Relaxed structures from a DFT study of these cases:
- atomic S on the Si-terminated NbSi2(10-12) surface; 1.0 S atoms/nm²
- subsurface interstitial S under the Si-terminated NbSi2(10-12) surface; 1.0 S atoms/nm²
- inward diffusion of S at the Si-terminated NbSi2(10-12) surface; 1.0 S atoms/nm²
- outward diffusion of S at the Si-terminated NbSi2(10-12) surface; 1.0 S atoms/nm²
- the transition state for diffusion of S into the Si-terminated NbSi2(10-12) surface; 1.0 S atoms/nm²

They can include metastable forms, forms that only their symmetry keeps from distorting, and reference structures, such as a clean host or a free molecule. Many lattices were held, and may come from another functional. Learned potentials proposed many of the starting structures, and made any amorphous part.

A slab (24 Nb, 1 S and 52 Si atoms), relaxed in rev-vdW-DF2 with the first 24 atoms held:
77
Lattice="9.6135 0 0 0 10.6258 0 0 0 23.9" pbc="T T F"
Si 1.15 6.619 5.537
Si 5.957 6.619 5.537
Si 3.553 10.208 5.5
Si 8.36 10.208 5.5
Si 2.403 2.51 5.987
Si 7.21 2.51 5.987
Si 3.657 5.579 6.362
Si 8.464 5.579 6.362
Nb 1.202 9.098 6.381
Nb 6.008 9.098 6.381
Nb 0 1.47 6.812
Nb 4.807 1.47 6.812
Nb 1.202 4.468 7.243
Nb 6.008 4.468 7.243
Si 3.657 7.987 7.262
Si 8.464 7.987 7.262
Si 2.403 0.43 7.637
Si 7.21 0.43 7.637
Si 3.553 3.358 8.124
Si 8.36 3.358 8.124
Si 1.15 6.947 8.087
Si 5.957 6.947 8.087
Si 0 9.874 8.573
Si 4.807 9.874 8.573
Si 1.255 2.306 8.929
Si 6.059 2.305 8.925
Nb 3.59 5.836 8.977
Nb 8.4 5.835 8.972
Nb 2.394 8.821 9.411
Nb 7.202 8.823 9.414
Nb 3.602 1.201 9.829
Nb 8.405 1.196 9.85
Si 1.241 4.718 9.824
Si 6.049 4.717 9.826
Si 4.796 7.799 10.215
Si 9.606 7.8 10.228
Si 1.143 0.091 10.697
Si 5.945 0.089 10.722
Si 3.554 3.696 10.689
Si 8.359 3.684 10.696
Si 2.369 6.625 11.155
Si 7.194 6.612 11.153
Nb 6.011 2.581 11.543
Nb 1.204 2.58 11.552
Si 3.645 9.691 11.567
Si 8.448 9.679 11.577
Nb 4.805 5.608 11.971
Nb 9.612 5.586 11.974
Si 3.675 1.474 12.425
Nb 1.176 8.58 12.436
Nb 5.987 8.567 12.397
Si 8.456 1.471 12.475
Si 2.386 4.568 12.793
Si 7.194 4.561 12.786
Si 1.136 0.441 13.236
Si 5.966 0.393 13.331
Si 3.534 7.476 13.255
Si 8.336 7.451 13.289
Si 0.013 3.333 13.787
Si 4.81 3.365 13.771
Nb 3.574 9.94 14.16
Nb 8.385 9.927 14.184
Si 1.173 6.438 14.288
Si 5.987 6.466 14.302
Nb 2.434 2.36 14.486
Nb 7.18 2.357 14.545
Nb 3.588 5.305 14.943
Nb 8.404 5.284 14.937
Si 5.965 8.89 15.01
Si 1.18 8.968 15.092
Si 4.84 1.385 15.291
Si 0.763 0.759 15.594
Si 1.17 4.382 15.707
Si 5.959 4.4 15.701
Si 8.7 7.705 15.703
Si 3.691 7.751 15.663
S 8.267 0.849 16.224

A slab (24 Nb, 1 S and 52 Si atoms), relaxed in rev-vdW-DF2 with the first 24 atoms held:
77
Lattice="9.6135 0 0 0 10.6258 0 0 0 23.9" pbc="T T F"
Si 1.15 6.619 5.537
Si 5.957 6.619 5.537
Si 3.553 10.208 5.5
Si 8.36 10.208 5.5
Si 2.403 2.51 5.987
Si 7.21 2.51 5.987
Si 3.657 5.579 6.362
Si 8.464 5.579 6.362
Nb 1.202 9.098 6.381
Nb 6.008 9.098 6.381
Nb 0 1.47 6.812
Nb 4.807 1.47 6.812
Nb 1.202 4.468 7.243
Nb 6.008 4.468 7.243
Si 3.657 7.987 7.262
Si 8.464 7.987 7.262
Si 2.403 0.43 7.637
Si 7.21 0.43 7.637
Si 3.553 3.358 8.124
Si 8.36 3.358 8.124
Si 1.15 6.947 8.087
Si 5.957 6.947 8.087
Si 0 9.874 8.573
Si 4.807 9.874 8.573
Si 1.253 2.305 8.928
Si 6.062 2.305 8.926
Nb 3.593 5.832 8.978
Nb 8.402 5.831 8.974
Nb 2.391 8.821 9.415
Nb 7.198 8.824 9.413
Nb 3.599 1.201 9.837
Nb 8.408 1.202 9.833
Si 1.243 4.713 9.829
Si 6.053 4.716 9.827
Si 4.798 7.797 10.219
Si 9.605 7.795 10.222
Si 1.137 0.096 10.719
Si 5.942 0.098 10.714
Si 3.554 3.692 10.698
Si 8.366 3.691 10.695
Si 2.381 6.611 11.158
Si 7.196 6.615 11.153
Nb 6.003 2.582 11.547
Nb 1.2 2.583 11.551
Si 3.655 9.693 11.557
Si 8.463 9.691 11.553
Nb 0.009 5.591 11.993
Nb 4.815 5.602 11.967
Si 3.651 1.485 12.444
Si 8.469 1.477 12.438
Nb 1.183 8.576 12.413
Nb 5.99 8.573 12.408
Si 2.4 4.542 12.827
Si 7.198 4.549 12.794
Si 1.167 0.406 13.313
Si 5.992 0.404 13.305
Si 3.529 7.465 13.279
Si 8.337 7.461 13.268
Si 0.009 3.313 13.811
Si 4.812 3.325 13.776
Nb 3.574 9.931 14.134
Nb 8.379 9.927 14.132
Si 1.204 6.484 14.269
Si 5.978 6.507 14.29
Nb 7.216 2.339 14.527
Nb 2.41 2.317 14.586
Nb 8.391 5.321 14.941
Nb 3.637 5.31 14.96
Si 6.011 9 15.037
Si 1.201 8.982 15.052
Si 0.062 1.256 15.32
Si 4.902 1.265 15.305
Si 6.029 4.409 15.642
Si 1.052 4.485 15.741
Si 3.942 7.746 15.673
Si 8.705 7.756 15.664
S 2.756 3.695 16.737

A slab (24 Nb, 1 S and 52 Si atoms), relaxed in rev-vdW-DF2 with the first 24 atoms held:
77
Lattice="9.6135 0 0 0 10.6258 0 0 0 23.9" pbc="T T F"
Si 1.15 6.619 5.537
Si 5.957 6.619 5.537
Si 3.553 10.208 5.5
Si 8.36 10.208 5.5
Si 2.403 2.51 5.987
Si 7.21 2.51 5.987
Si 3.657 5.579 6.362
Si 8.464 5.579 6.362
Nb 1.202 9.098 6.381
Nb 6.008 9.098 6.381
Nb 0 1.47 6.812
Nb 4.807 1.47 6.812
Nb 1.202 4.468 7.243
Nb 6.008 4.468 7.243
Si 3.657 7.987 7.262
Si 8.464 7.987 7.262
Si 2.403 0.43 7.637
Si 7.21 0.43 7.637
Si 3.553 3.358 8.124
Si 8.36 3.358 8.124
Si 1.15 6.947 8.087
Si 5.957 6.947 8.087
Si 0 9.874 8.573
Si 4.807 9.874 8.573
Si 1.249 2.301 8.929
Si 6.074 2.309 8.899
Nb 3.595 5.845 8.984
Nb 8.414 5.832 8.984
Nb 2.41 8.825 9.438
Nb 7.214 8.814 9.425
Nb 3.595 1.199 9.84
Nb 8.387 1.166 9.84
Si 1.249 4.712 9.823
Si 6.072 4.738 9.81
Si 0.052 7.775 10.244
Si 4.81 7.812 10.252
Si 5.827 0.054 10.634
Si 8.364 3.637 10.709
Si 3.543 3.692 10.657
Si 1.162 0.098 10.762
Si 2.389 6.666 11.17
Si 7.189 6.655 11.162
Nb 5.943 2.652 11.473
Si 8.599 9.614 11.54
Nb 1.215 2.587 11.561
Si 3.634 9.684 11.647
Nb 0.001 5.633 11.936
Nb 4.811 5.599 11.956
Si 7.215 0.715 12.388
Si 3.615 1.421 12.448
Nb 6.031 8.63 12.466
Nb 1.221 8.587 12.561
Si 2.457 4.577 12.743
Si 7.212 4.523 12.776
Si 3.594 7.432 13.329
Si 8.361 7.44 13.325
S 9.499 1.49 13.367
Si 4.797 3.314 13.703
Si 0.151 3.734 13.699
Si 1.194 6.331 14.224
Si 6.008 6.348 14.212
Nb 3.613 9.856 14.245
Nb 8.427 9.889 14.192
Si 5.954 0.112 14.388
Nb 2.357 2.322 14.487
Nb 7.234 2.334 14.475
Si 1.261 10.522 14.692
Nb 3.612 5.235 14.937
Nb 8.385 5.285 14.976
Si 6.234 8.573 15.267
Si 1.635 8.354 15.502
Si 4.735 1.767 15.574
Si 5.974 4.31 15.7
Si 9.561 1.73 15.755
Si 1.173 4.329 15.816
Si 4.082 7.593 15.792
Si 8.85 7.68 15.75

A slab (24 Nb, 1 S and 52 Si atoms), relaxed in rev-vdW-DF2 with the first 24 atoms held:
77
Lattice="9.6135 0 0 0 10.6258 0 0 0 23.9" pbc="T T F"
Si 1.15 6.619 5.537
Si 5.957 6.619 5.537
Si 3.553 10.208 5.5
Si 8.36 10.208 5.5
Si 2.403 2.51 5.987
Si 7.21 2.51 5.987
Si 3.657 5.579 6.362
Si 8.464 5.579 6.362
Nb 1.202 9.098 6.381
Nb 6.008 9.098 6.381
Nb 0 1.47 6.812
Nb 4.807 1.47 6.812
Nb 1.202 4.468 7.243
Nb 6.008 4.468 7.243
Si 3.657 7.987 7.262
Si 8.464 7.987 7.262
Si 2.403 0.43 7.637
Si 7.21 0.43 7.637
Si 3.553 3.358 8.124
Si 8.36 3.358 8.124
Si 1.15 6.947 8.087
Si 5.957 6.947 8.087
Si 0 9.874 8.573
Si 4.807 9.874 8.573
Si 1.263 2.319 8.915
Si 6.053 2.303 8.93
Nb 3.595 5.845 8.989
Nb 8.396 5.83 8.985
Nb 2.39 8.819 9.434
Nb 7.19 8.805 9.413
Nb 3.617 1.201 9.829
Si 1.253 4.732 9.812
Si 6.039 4.715 9.823
Nb 8.407 1.214 9.867
Si 0.032 7.744 10.242
Si 4.806 7.81 10.267
Si 1.21 0.139 10.666
Si 5.96 0.083 10.736
Si 3.55 3.697 10.665
Si 8.324 3.701 10.689
Si 7.157 6.64 11.135
Si 2.386 6.631 11.194
Si 8.601 9.723 11.297
Nb 1.193 2.621 11.537
Nb 5.977 2.6 11.554
Si 3.653 9.699 11.56
Nb 0.011 5.567 11.966
Nb 4.8 5.576 11.982
Si 3.67 1.516 12.427
Si 8.454 1.536 12.494
Nb 1.144 8.585 12.49
Nb 5.987 8.583 12.542
Si 2.434 4.533 12.818
Si 7.172 4.5 12.863
Si 1.24 0.528 13.085
Si 5.83 0.489 13.286
Si 8.166 7.078 13.346
Si 3.569 7.477 13.293
S 8.352 9.234 13.439
Si 9.599 3.391 13.691
Si 4.778 3.315 13.843
Nb 3.427 9.993 14.127
Si 1.161 6.324 14.236
Si 5.946 6.41 14.252
Nb 2.384 2.271 14.552
Nb 7.19 2.328 14.562
Nb 3.611 5.323 14.961
Nb 8.449 5.26 15.05
Nb 0.077 10.341 15.114
Si 1.703 8.419 15.321
Si 5.815 9.469 15.314
Si 4.861 1.259 15.435
Si 5.97 4.401 15.739
Si 4.067 7.81 15.72
Si 9.595 2.263 15.824
Si 1.288 4.37 15.829
Si 9.044 7.693 15.883

A slab (24 Nb, 1 S and 52 Si atoms), relaxed in rev-vdW-DF2 with the first 24 atoms held:
77
Lattice="9.6135 0 0 0 10.6258 0 0 0 23.9" pbc="T T F"
Si 1.15 6.619 5.537
Si 5.957 6.619 5.537
Si 3.553 10.208 5.5
Si 8.36 10.208 5.5
Si 2.403 2.51 5.987
Si 7.21 2.51 5.987
Si 3.657 5.579 6.362
Si 8.464 5.579 6.362
Nb 1.202 9.098 6.381
Nb 6.008 9.098 6.381
Nb 0 1.47 6.812
Nb 4.807 1.47 6.812
Nb 1.202 4.468 7.243
Nb 6.008 4.468 7.243
Si 3.657 7.987 7.262
Si 8.464 7.987 7.262
Si 2.403 0.43 7.637
Si 7.21 0.43 7.637
Si 3.553 3.358 8.124
Si 8.36 3.358 8.124
Si 1.15 6.947 8.087
Si 5.957 6.947 8.087
Si 0 9.874 8.573
Si 4.807 9.874 8.573
Si 1.258 2.302 8.93
Si 6.067 2.31 8.915
Nb 3.594 5.841 8.98
Nb 8.397 5.831 8.986
Nb 2.397 8.818 9.418
Nb 7.199 8.82 9.417
Nb 3.607 1.204 9.832
Nb 8.407 1.194 9.837
Si 1.247 4.714 9.823
Si 6.041 4.724 9.83
Si 4.814 7.81 10.248
Si 9.603 7.803 10.212
Si 1.141 0.104 10.715
Si 5.954 0.079 10.689
Si 3.552 3.707 10.696
Si 8.376 3.679 10.665
Si 2.375 6.611 11.154
Si 7.192 6.629 11.161
Nb 6.002 2.574 11.533
Nb 1.196 2.592 11.551
Si 3.657 9.692 11.559
Si 8.45 9.695 11.565
Nb 4.831 5.621 12.026
Nb 9.612 5.581 11.983
Si 3.641 1.481 12.416
Si 8.481 1.485 12.43
Nb 1.17 8.57 12.407
Nb 5.983 8.553 12.501
Si 2.389 4.55 12.839
Si 7.266 4.468 12.761
Si 5.935 0.478 13.166
Si 3.493 7.537 13.231
Si 1.17 0.401 13.284
Si 8.402 7.486 13.25
Si 4.786 3.338 13.713
Si 0.006 3.327 13.844
Nb 3.556 9.97 14.145
S 5.957 6.439 14.209
Nb 8.387 9.908 14.164
Si 1.193 6.451 14.276
Nb 2.402 2.331 14.531
Nb 7.192 2.307 14.519
Nb 8.383 5.3 14.94
Nb 3.687 5.374 14.921
Si 1.175 8.904 15.052
Si 5.969 9.726 15.144
Si 0.066 1.258 15.299
Si 4.777 1.448 15.378
Si 5.934 4.175 15.733
Si 8.778 7.701 15.689
Si 3.419 7.834 15.673
Si 1.171 4.43 15.795
Si 3.265 3.514 16.756

A slab (24 Nb, 1 S and 52 Si atoms), relaxed in rev-vdW-DF2 with the first 24 atoms held:
77
Lattice="9.6135 0 0 0 10.6258 0 0 0 23.9" pbc="T T F"
Si 1.15 6.619 5.537
Si 5.957 6.619 5.537
Si 3.553 10.208 5.5
Si 8.36 10.208 5.5
Si 2.403 2.51 5.987
Si 7.21 2.51 5.987
Si 3.657 5.579 6.362
Si 8.464 5.579 6.362
Nb 1.202 9.098 6.381
Nb 6.008 9.098 6.381
Nb 0 1.47 6.812
Nb 4.807 1.47 6.812
Nb 1.202 4.468 7.243
Nb 6.008 4.468 7.243
Si 3.657 7.987 7.262
Si 8.464 7.987 7.262
Si 2.403 0.43 7.637
Si 7.21 0.43 7.637
Si 3.553 3.358 8.124
Si 8.36 3.358 8.124
Si 1.15 6.947 8.087
Si 5.957 6.947 8.087
Si 0 9.874 8.573
Si 4.807 9.874 8.573
Si 6.037 2.27 8.95
Si 1.224 2.232 8.962
Nb 8.405 5.839 9.03
Nb 3.592 5.857 9.016
Nb 2.392 8.832 9.422
Nb 7.18 8.852 9.404
Si 1.476 4.586 9.715
Nb 8.407 1.168 9.84
Si 6.026 4.771 9.832
Nb 3.598 1.191 9.858
Si 4.814 7.836 10.245
Si 9.589 7.924 10.175
Si 8.047 3.536 10.573
Si 3.672 3.666 10.642
Si 5.931 0.099 10.746
Si 1.136 0.107 10.753
Si 7.149 6.734 11.13
Si 2.422 6.686 11.168
S 9.533 4.948 11.254
Nb 5.981 2.589 11.634
Nb 1.196 2.66 11.617
Si 3.654 9.662 11.596
Si 8.426 9.696 11.588
Nb 4.858 5.685 11.986
Nb 1.15 8.604 12.44
Si 3.66 1.447 12.478
Si 8.448 1.508 12.475
Nb 5.991 8.58 12.473
Si 2.91 4.193 12.812
Si 6.994 4.536 13.038
Si 8.536 7.382 13.2
Si 1.147 0.438 13.347
Si 5.966 0.421 13.336
Nb 1.025 5.725 13.308
Si 3.402 7.418 13.371
Si 4.818 3.222 14.046
Si 9.576 3.246 14.016
Nb 3.529 9.907 14.187
Nb 8.38 9.923 14.16
Si 5.881 6.499 14.371
Nb 2.392 2.282 14.63
Nb 7.199 2.31 14.615
Nb 3.516 5.345 15.041
Nb 8.362 5.311 15.052
Si 1.124 9.113 15.128
Si 5.9 9.093 15.094
Si 0.078 1.19 15.441
Si 4.898 1.182 15.438
Si 7.946 7.747 15.543
Si 1.116 6.726 15.684
Si 5.958 4.435 15.812
Si 3.893 7.764 15.755
Si 1.171 4.33 15.892

A slab (24 Nb, 1 S and 52 Si atoms), relaxed in rev-vdW-DF2 with the first 24 atoms held:
77
Lattice="9.6135 0 0 0 10.6258 0 0 0 23.9" pbc="T T F"
Si 1.15 6.619 5.537
Si 5.957 6.619 5.537
Si 3.553 10.208 5.5
Si 8.36 10.208 5.5
Si 2.403 2.51 5.987
Si 7.21 2.51 5.987
Si 3.657 5.579 6.362
Si 8.464 5.579 6.362
Nb 1.202 9.098 6.381
Nb 6.008 9.098 6.381
Nb 0 1.47 6.812
Nb 4.807 1.47 6.812
Nb 1.202 4.468 7.243
Nb 6.008 4.468 7.243
Si 3.657 7.987 7.262
Si 8.464 7.987 7.262
Si 2.403 0.43 7.637
Si 7.21 0.43 7.637
Si 3.553 3.358 8.124
Si 8.36 3.358 8.124
Si 1.15 6.947 8.087
Si 5.957 6.947 8.087
Si 0 9.874 8.573
Si 4.807 9.874 8.573
Si 1.185 2.121 8.973
Si 6.035 2.272 8.967
Nb 3.61 5.803 8.972
Nb 8.442 5.809 9.11
Nb 7.189 8.803 9.444
Nb 2.395 8.864 9.39
Si 1.33 4.408 9.731
Nb 8.354 1.13 9.889
Nb 3.561 1.162 9.882
Si 6.01 4.675 9.873
Si 9.544 8.11 10.065
Si 4.881 7.812 10.167
Si 1.093 0.043 10.815
Si 5.895 0.038 10.768
Si 3.499 3.645 10.784
Si 8.279 3.579 10.761
S 0.711 6.279 10.94
Si 2.836 6.966 11.16
Si 7.143 6.48 11.329
Nb 1.1 2.523 11.639
Nb 5.908 2.496 11.608
Si 3.612 9.66 11.609
Si 8.339 9.623 11.673
Nb 4.728 5.522 12.062
Nb 1.081 8.422 12.432
Si 3.574 1.405 12.513
Si 8.369 1.394 12.521
Nb 5.89 8.485 12.485
Nb 9.291 5.185 12.605
Si 2.323 4.393 12.955
Si 6.912 4.397 13.029
Si 1.07 0.288 13.416
Si 5.886 0.314 13.368
Si 8.191 7.375 13.439
Si 3.413 7.336 13.482
Si 4.69 3.187 13.924
Si 9.544 3.042 14.112
Nb 3.485 9.818 14.186
Nb 8.299 9.818 14.24
Si 5.873 6.406 14.433
Nb 7.096 2.196 14.636
Si 1.109 6.44 14.551
Nb 2.336 2.179 14.656
Nb 3.523 5.207 15.048
Si 1.111 8.876 15.085
Si 5.898 8.97 15.143
Nb 8.299 5.199 15.154
Si 4.815 1.123 15.416
Si 0.036 1.074 15.526
Si 1.154 4.294 15.827
Si 5.881 4.27 15.787
Si 3.98 7.641 15.846
Si 8.559 7.674 15.832

A slab (24 Nb, 1 S and 52 Si atoms), relaxed in rev-vdW-DF2 with the first 24 atoms held:
77
Lattice="9.6135 0 0 0 10.6258 0 0 0 23.9" pbc="T T F"
Si 1.15 6.619 5.537
Si 5.957 6.619 5.537
Si 3.553 10.208 5.5
Si 8.36 10.208 5.5
Si 2.403 2.51 5.987
Si 7.21 2.51 5.987
Si 3.657 5.579 6.362
Si 8.464 5.579 6.362
Nb 1.202 9.098 6.381
Nb 6.008 9.098 6.381
Nb 0 1.47 6.812
Nb 4.807 1.47 6.812
Nb 1.202 4.468 7.243
Nb 6.008 4.468 7.243
Si 3.657 7.987 7.262
Si 8.464 7.987 7.262
Si 2.403 0.43 7.637
Si 7.21 0.43 7.637
Si 3.553 3.358 8.124
Si 8.36 3.358 8.124
Si 1.15 6.947 8.087
Si 5.957 6.947 8.087
Si 0 9.874 8.573
Si 4.807 9.874 8.573
Si 1.258 2.307 8.936
Si 6.057 2.303 8.924
Nb 3.589 5.83 8.979
Nb 8.395 5.838 8.967
Nb 2.392 8.821 9.423
Nb 7.194 8.82 9.404
Nb 3.596 1.202 9.838
Si 1.246 4.707 9.832
Si 6.044 4.718 9.822
Nb 8.4 1.212 9.879
Si 0.015 7.77 10.221
Si 4.792 7.796 10.212
Si 1.164 0.094 10.711
Si 5.921 0.084 10.72
Si 3.546 3.688 10.697
Si 8.361 3.75 10.651
Si 7.198 6.611 11.146
Si 2.381 6.619 11.158
Si 8.466 9.584 11.509
Nb 1.16 2.571 11.578
Nb 6.05 2.572 11.552
Si 3.658 9.689 11.572
Nb 0.011 5.603 11.975
Nb 4.814 5.602 11.967
Si 3.665 1.479 12.435
S 8.494 1.472 12.393
Nb 1.17 8.591 12.439
Nb 6.008 8.566 12.382
Si 2.398 4.567 12.796
Si 7.205 4.592 12.794
Si 3.537 7.468 13.26
Si 8.355 7.453 13.28
Si 1.225 0.372 13.368
Si 5.929 0.358 13.393
Si 4.806 3.347 13.763
Si 0.09 3.417 13.903
Nb 8.395 9.947 14.062
Nb 3.58 9.941 14.188
Si 1.204 6.473 14.322
Si 5.989 6.485 14.295
Nb 7.253 2.333 14.386
Nb 2.438 2.332 14.514
Nb 3.632 5.307 14.942
Nb 8.43 5.324 14.946
Si 6.029 8.922 15.01
Si 1.173 8.913 15.117
Si 9.609 1.335 15.312
Si 4.908 1.442 15.366
Si 6.018 4.382 15.655
Si 3.788 7.741 15.669
Si 8.65 7.769 15.691
Si 1.231 4.456 15.769
Si 1.943 0.269 16.357

A slab (24 Nb, 1 S and 52 Si atoms), relaxed in rev-vdW-DF2 with the first 24 atoms held:
77
Lattice="9.6135 0 0 0 10.6258 0 0 0 23.9" pbc="T T F"
Si 1.15 6.619 5.537
Si 5.957 6.619 5.537
Si 3.553 10.208 5.5
Si 8.36 10.208 5.5
Si 2.403 2.51 5.987
Si 7.21 2.51 5.987
Si 3.657 5.579 6.362
Si 8.464 5.579 6.362
Nb 1.202 9.098 6.381
Nb 6.008 9.098 6.381
Nb 0 1.47 6.812
Nb 4.807 1.47 6.812
Nb 1.202 4.468 7.243
Nb 6.008 4.468 7.243
Si 3.657 7.987 7.262
Si 8.464 7.987 7.262
Si 2.403 0.43 7.637
Si 7.21 0.43 7.637
Si 3.553 3.358 8.124
Si 8.36 3.358 8.124
Si 1.15 6.947 8.087
Si 5.957 6.947 8.087
Si 0 9.874 8.573
Si 4.807 9.874 8.573
Si 1.256 2.304 8.923
Si 6.066 2.301 8.933
Nb 3.598 5.831 8.978
Nb 8.402 5.837 8.98
Nb 2.389 8.826 9.415
Nb 7.201 8.821 9.421
Nb 3.595 1.192 9.835
Nb 8.408 1.201 9.839
Si 1.234 4.715 9.827
Si 6.056 4.715 9.824
Si 4.798 7.812 10.216
Si 9.61 7.816 10.233
Si 1.141 0.093 10.708
Si 5.951 0.106 10.721
Si 3.577 3.675 10.655
Si 8.358 3.698 10.696
Si 2.383 6.625 11.116
Si 7.179 6.621 11.142
Nb 1.198 2.581 11.552
Nb 6.008 2.594 11.566
Si 3.652 9.704 11.561
Si 8.459 9.705 11.569
Nb 0.005 5.608 12.023
Nb 4.799 5.603 11.97
Si 3.68 1.488 12.436
Si 8.463 1.494 12.444
Nb 5.985 8.575 12.418
Nb 1.186 8.559 12.456
Si 2.487 4.445 12.755
Si 7.184 4.561 12.811
Si 3.586 7.507 13.226
Si 8.302 7.502 13.227
Si 1.18 0.448 13.258
Si 5.985 0.424 13.307
Si 4.799 3.346 13.836
Si 9.605 3.357 13.78
S 1.302 6.495 13.965
Nb 3.565 9.928 14.161
Nb 8.395 9.928 14.176
Si 5.974 6.483 14.282
Nb 2.4 2.327 14.546
Nb 7.205 2.363 14.52
Nb 3.537 5.349 14.938
Nb 8.403 5.313 14.962
Si 5.986 9.081 15.065
Si 1.158 9.348 15.156
Si 0.054 1.313 15.321
Si 4.887 1.317 15.335
Si 5.956 4.439 15.705
Si 4.062 7.746 15.655
Si 8.192 7.758 15.659
Si 1.091 4.133 15.86
Si 1.107 6.613 16.18

A slab (24 Nb, 1 S and 52 Si atoms), relaxed in rev-vdW-DF2 with the first 24 atoms held:
77
Lattice="9.6135 0 0 0 10.6258 0 0 0 23.9" pbc="T T F"
Si 1.15 6.619 5.537
Si 5.957 6.619 5.537
Si 3.553 10.208 5.5
Si 8.36 10.208 5.5
Si 2.403 2.51 5.987
Si 7.21 2.51 5.987
Si 3.657 5.579 6.362
Si 8.464 5.579 6.362
Nb 1.202 9.098 6.381
Nb 6.008 9.098 6.381
Nb 0 1.47 6.812
Nb 4.807 1.47 6.812
Nb 1.202 4.468 7.243
Nb 6.008 4.468 7.243
Si 3.657 7.987 7.262
Si 8.464 7.987 7.262
Si 2.403 0.43 7.637
Si 7.21 0.43 7.637
Si 3.553 3.358 8.124
Si 8.36 3.358 8.124
Si 1.15 6.947 8.087
Si 5.957 6.947 8.087
Si 0 9.874 8.573
Si 4.807 9.874 8.573
Si 1.268 2.312 8.919
Si 6.058 2.31 8.928
Nb 3.589 5.841 8.983
Nb 8.396 5.835 8.971
Nb 2.394 8.828 9.436
Nb 7.199 8.814 9.407
Nb 3.603 1.2 9.829
Si 1.245 4.735 9.827
Si 6.042 4.737 9.821
Nb 8.398 1.187 9.854
Si 0.017 7.789 10.211
Si 4.802 7.804 10.234
Si 8.338 3.738 10.636
Si 1.129 0.096 10.709
Si 5.966 0.095 10.712
Si 3.557 3.705 10.664
Si 2.388 6.64 11.176
Si 7.189 6.629 11.157
Nb 1.2 2.592 11.549
Nb 5.999 2.599 11.565
Si 8.47 9.556 11.561
Si 3.664 9.702 11.565
Nb 4.807 5.598 11.981
Nb 9.608 5.61 11.994
Si 8.41 1.754 12.332
Si 3.614 1.537 12.42
Nb 5.978 8.569 12.436
Nb 1.208 8.575 12.454
Si 2.422 4.572 12.802
Si 7.2 4.608 12.812
Si 1.381 0.446 13.145
Si 8.401 7.606 13.229
Si 5.723 0.503 13.27
Si 3.557 7.447 13.321
Si 0.027 3.441 13.671
Si 4.793 3.332 13.822
S 8.065 0.177 13.943
Si 1.164 6.356 14.246
Nb 3.601 9.925 14.19
Si 6.015 6.368 14.25
Nb 7.189 2.412 14.542
Nb 2.383 2.338 14.574
Nb 3.623 5.253 14.966
Nb 8.423 5.278 14.992
Si 5.965 8.686 15.106
Si 1.567 8.463 15.287
Nb 0.319 10.584 15.312
Si 4.816 1.416 15.412
Si 8.403 7.981 15.634
Si 5.933 4.405 15.768
Si 3.85 7.666 15.787
Si 9.585 2.542 15.905
Si 1.326 4.494 15.874

A slab (24 Nb, 1 S and 52 Si atoms), relaxed in rev-vdW-DF2 with the first 24 atoms held:
77
Lattice="9.6135 0 0 0 10.6258 0 0 0 23.9" pbc="T T F"
Si 1.15 6.619 5.537
Si 5.957 6.619 5.537
Si 3.553 10.208 5.5
Si 8.36 10.208 5.5
Si 2.403 2.51 5.987
Si 7.21 2.51 5.987
Si 3.657 5.579 6.362
Si 8.464 5.579 6.362
Nb 1.202 9.098 6.381
Nb 6.008 9.098 6.381
Nb 0 1.47 6.812
Nb 4.807 1.47 6.812
Nb 1.202 4.468 7.243
Nb 6.008 4.468 7.243
Si 3.657 7.987 7.262
Si 8.464 7.987 7.262
Si 2.403 0.43 7.637
Si 7.21 0.43 7.637
Si 3.553 3.358 8.124
Si 8.36 3.358 8.124
Si 1.15 6.947 8.087
Si 5.957 6.947 8.087
Si 0 9.874 8.573
Si 4.807 9.874 8.573
Si 1.259 2.306 8.93
Si 6.068 2.317 8.912
Nb 3.595 5.842 8.988
Nb 8.391 5.834 8.974
Nb 2.391 8.816 9.448
Nb 7.199 8.81 9.394
Nb 3.597 1.196 9.818
Nb 8.416 1.197 9.806
Si 1.254 4.717 9.849
Si 6.044 4.758 9.821
Si 0.049 7.708 10.234
Si 4.825 7.803 10.26
Si 8.361 3.757 10.634
Si 5.943 0.114 10.652
Si 3.555 3.7 10.687
Si 1.134 0.093 10.823
Si 2.412 6.617 11.204
Si 7.218 6.631 11.207
Si 8.553 9.567 11.419
Nb 5.988 2.608 11.52
Nb 1.206 2.597 11.56
Si 3.652 9.686 11.565
Nb 0.016 5.605 12.039
Nb 4.838 5.58 12.005
Si 8.433 1.814 12.255
Si 3.501 1.501 12.384
Nb 6.04 8.63 12.446
Nb 1.183 8.542 12.512
Si 2.429 4.544 12.826
Si 7.229 4.555 12.805
Si 5.602 0.619 13.163
Si 3.613 7.423 13.326
S 7.708 10.512 13.411
Si 8.41 7.518 13.484
Si 1.25 0.173 13.847
Si 4.848 3.294 13.804
Si 0.096 3.211 13.874
Nb 3.71 9.867 14.146
Si 1.24 6.345 14.337
Si 6.066 6.411 14.353
Nb 7.247 2.224 14.472
Nb 2.496 2.316 14.565
Nb 8.463 5.133 14.96
Nb 3.662 5.226 14.972
Si 6.026 8.785 15.214
Si 1.495 8.648 15.252
Nb 8.766 9.735 15.293
Si 4.926 1.327 15.419
Si 0.182 1.44 15.651
Si 6.031 4.274 15.707
Si 1.256 4.289 15.775
Si 3.86 7.68 15.765
Si 8.716 7.354 16.017
